Computed values

According to PET-MAD-S 1.6 (machine-learned potential), rhombohedral Sc4Ru2ZnGa (space group R-3m) (remark: without LO-TO splitting) has a top zone-centre optical mode of 253 cm-1.

According to PET-OMat-S (machine-learned potential), hexagonal Ti2VC (space group P6_3/mmc) (remark: without LO-TO splitting) has a top zone-centre optical mode of 628 cm-1.

At the PBEsol level, rhombohedral Sn2AsTe (space group R-3m) (remark: without LO-TO splitting) shows a top zone-centre optical mode of 136 cm-1.

According to PET-OMat-S (machine-learned potential), Ti2Ni3Cu (space group P-3m1) (remark: without LO-TO splitting) has a top zone-centre optical mode of 276 cm-1.